Calculated properties

1. Pm-3m TbMg(110) on F-43m CdTe(110): r²SCAN+rVV10 (remark: this method failed a lab check: work of separation) ideal work of separation 1.56 J/m²
2. rhombohedral Ni3S2 (10-11) on top of antifluorite Li2O (111), lattice match 2: r²SCAN+rVV10 shortest distance across the interface 1.99 Å, dipole-induced potential shift at the interface 1.88 eV
3. Fm-3m ScSe(100) on Pnma Ca2GeO4(010): r²SCAN+rVV10 shortest distance across the interface 1.94 Å, dipole-induced potential shift at the interface 1.08 eV
4. Ga3Al/a-Al2O3: r2SCAN (remark: a learned potential made the glass; this method failed a lab check: effective work function on HfO₂) effective work function of the metal on the dielectric 3.86 eV
5. zinc-blende BeTe (111)B on top of tetragonal BaS3 (101): r²SCAN+rVV10 with HSE06 band edges valence band offset ΔE_v (positive if lower in BaS3) 1.45 eV, conduction band offset ΔE_c (positive if lower in BaS3) 1.38 eV
6. Pm-3m YZn(110) on F-43m AlAs(110): r²SCAN+rVV10 (remark: this method failed a lab check: work of separation) ideal work of separation 1.81 J/m²
7. fcc Pt (100) on top of monoclinic Y2GeO5 (20-1): r²SCAN+rVV10 shortest distance across the interface 2.01 Å, dipole-induced potential shift at the interface 1.21 eV
8. trigonal HfS2 (0001) contacted by B2 YAg (110): r²SCAN+rVV10 with HSE06 band edges (remark: this method failed a lab check: a barrier's change between two metals on one substrate) n-type SBH 0.215 eV, p-type SBH 1.63 eV
9. fluorite CaF2 (111) on top of monoclinic YNbO4 (22-1): r²SCAN+rVV10 ideal work of separation 1.29 J/m², shortest distance across the interface 2.17 Å, dipole-induced potential shift at the interface 0.00964 eV
10. Bi on top of AlAs (001): r²SCAN with HSE06 band edges (remark: this method failed a lab check: a barrier's change between two contacts on one III–V crystal; this method failed a lab check: a barrier's change between two nitrides or other such compounds on Si or Ge) n-type SBH 0.529 eV, p-type SBH 1.46 eV
11. KTaO3/PbHf0.5Ge0.5O3 on PrScO3(001): a dielectric-dependent hybrid + spin-orbit coupling valence band offset ΔE_v (positive if lower in PbHf0.5Ge0.5O3) -0.810 eV, calculated band gap of KTaO3 3.68 eV, calculated band gap of PbHf0.5Ge0.5O3 3.20 eV
12. ScGe on top of Ge (110): r2SCAN interface energy 0.750 J/m²